First-principles data

[DFT-PBE] Mg2ZnSTe2 (space group P3m1), (11-20) surface, 8.7 Å film: calculated minimum direct band gap = 1.959 eV
[DFT-PBE] ZrSeS, sheet: hole effective mass (harmonic mean over directions) = 0.191 m_0
[PET-MAD-S 1.6 (machine-learned potential)] hcp Ag (space group P63/mmc), (0001) surface, 14.1 Å film: surface energy per unit area = 0.90 J/m² [measured: Ag (Fm-3m): mean surface energy 1.14 J/m² (crystal-vapour)]
[SevenNet-l3i5 (machine-learned potential)] hexagonal Fe2SeTe (space group #187): volume = 16.9 Å³ per atom
[DFT-PBEsol] TiNb5W2C4 (space group Pm): average bond length from W to its 3 closest atoms = 2.129 Å
[DFT-PBEsol] galena (PbS) (space group Fm-3m), (001) surface, 15.1 Å film: ionization potential = 4.46 eV [measured: PbS (Fm-3m): ionisation energy 5 eV (photoemission threshold)]
[DFT-PBE] rhombohedral In2CS(11-20) surface (space group #160), 3.8 Å film: calculated minimum direct band gap = 1.472 eV
[DFT-PBE] rhombohedral CdHgCs4Te2 (space group #166), neutral Te vacancy (VTe), under -2% of biaxial strain in the (0001) plane ({111} on the underlying cubic axes), 32-atom cell: average outward breathing displacement of the defect's nearest neighbours = 0.024 Å, greatest distance moved by any host atom = 0.176 Å